Formula & Space group & Case & Theory & Remark & Result & measured \\
\hline
YNi2Si2 & I4/mmm & at 8 GPa & PBEsol & - & volume strain ε$_{V}$ -4.742 % & - \\
HfSnSe$_{4}$ & Cmmm & - & LAK & - & volume per atom 28 Å3/atom & - \\
PrN & Fm$\bar{3}$m & ε$_{biax}$ = -0.5% in the (001) plane & PBEsol & - & ρ 8.413 g/cm3; mean distance to the closest neighbouring atom 2.475 angstrom; shortest bond length from Pr to its first coordination sphere 2.475 angstrom; maximum distance from Pr to its first-shell neighbors 2.495 angstrom; relative change in the (001) interplanar spacing 0.316 % & unstrained PrN (cubic, Fm-3m): density = 7.46 g/cm³ (298 K) \\
ordered Ge$_{0.1875}$Si$_{0.8125}$ & Cm & +2% [100] uniaxial strain & PBE & - & hole eff. mass (directional harmonic avg.) 0.182 m_e; elastic strain energy 4.374 meV atom⁻¹; σ (uniaxial, tension positive) 3.274 GPa & - \\
NaLiZrMoO$_{6}$ & R3 & - & PBEsol & - & ρ 4.467 g/cm3; mean distance to the closest neighbouring atom 1.968 angstrom; lattice parameter a 5.414 angstrom; c lattice constant 13.76 angstrom; average distance from the Zr site to its 3 nearest neighbors 1.989 angstrom & - \\
H2HgSnO4 & Pmc21 & +1% biaxial strain in the (001) plane & PBEsol & - & volume per atom 11 Å3/atom & - \\
FePtNi$_{2}$ & P3m1 & - & PBEsol & - & magnetic moment per atom 1.1 Bohr magnetons per atom & - \\
SnSi2Ge3 & I-4m2 & +1.5% biaxial strain in the (001) plane & r2SCAN & without LO-TO splitting & maximum zone-center phonon frequency (no LO-TO splitting) 383 cm-1 & - \\
NbAsI & P$\bar{6}$m2 & - & rev-vdW-DF2 & - & computed bandgap 0.0 eV & - \\
YSc$_{3}$O$_{6}$ & R3 & (11$\bar{2}$0)-plane biaxial strain: +4.5%, cell clamped out of plane & PBE & - & avg. in-plane stress (+ = tension) 12.84 GPa & - \\
LiLaMn$_{2}$O$_{6}$ & Pmc2$_{1}$ & - & r2SCAN & - & magnetic moment per atom 0.6 Bohr magnetons per atom & - \\
SnC & P6$_{3}$mc & (0001)-plane biaxial strain: +3%, cell clamped out of plane & HSE06@PBE & - & computed bandgap 1.1 eV & - \\
In3Cu3Sn2 & Pmm2 & - & PBEsol & - & ρ 7.850 g/cm3; mean distance to the closest neighbouring atom 2.673 angstrom; lattice parameter a 4.134 angstrom; b lattice parameter 6.376 angstrom; c lattice constant 6.199 angstrom; average distance from the In site to its 12 nearest neighbors 3.139 angstrom & - \\
PdNi$_{9}$Al$_{2}$ & P4/mmm & ε$_{biax}$ = -3% in the (001) plane & PBE & - & relative change in the (001) interplanar spacing 3.651 % & - \\
AlCu & Fd$\bar{3}$m & - & PBE+D3(BJ) & doubtful: it includes the strain energy of another functional's geometry & total energy with respect to the R$\bar{3}$m-ordered phase 43.76 meV atom⁻¹ & - \\
KMgP & P4/nmm & -3% biaxial strain in the (110) plane & PET-OMat-S+D3(BJ) (machine-learned potential) & - & elastic strain energy 12.04 meV atom⁻¹; avg. in-plane stress (+ = tension) -2.878 GPa & - \\
MoCd$_{6}$ & Fm$\bar{3}$m & - & PBEsol & - & volume per atom 21 Å3/atom & - \\
Al4P3As & P-4m2 & +2.25% biaxial strain in the (001) plane, other dimensions held & mBJ & doubtful & effective mass of electrons 0.39 m_e & - \\
Ge3C & P3m1 & - & r2SCAN & - & E$_{f}$ 0.6 eV atom⁻¹ & - \\
Na2ZnO2 & P21/c & - & PBE & - & ρ 3.491 g/cm3; mean distance to the closest neighbouring atom 2.110 angstrom; lattice parameter a 7.827 angstrom; b lattice parameter 6.042 angstrom; c lattice constant 5.788 angstrom; angle β between the conventional lattice vectors a and c 94.89 ° & - \\
W$_{3}$VS$_{4}$Se$_{4}$ & P$\bar{6}$m2 & - & PBE+D3(BJ) & - & ρ 7.911 g/cm3; mean distance to the closest neighbouring atom 2.457 angstrom; lattice parameter a 3.216 angstrom; c lattice constant 24.52 angstrom; average distance from the V site to its 6 nearest neighbors 2.360 angstrom & - \\
HfAl & P$\bar{6}$m2 & +2% [1$\bar{1}$00] uniaxial strain & PBEsol & - & average transverse strain -0.686 % & - \\
Ba$_{3}$Ti$_{2}$SnO$_{9}$ & Cmmm & - & PBE & - & E$_{f}$ -2.8 eV atom⁻¹ & - \\
Bi$_{2}$Te$_{2}$Se & - & freestanding sheet, in-plane strain: -2%, biaxial & PET-OMat-S+D3(BJ) (machine-learned potential) & - & elastic strain energy 5.626 meV atom⁻¹; avg. in-plane σ$_{2D}$ (tension > 0) -1.463 N/m & - \\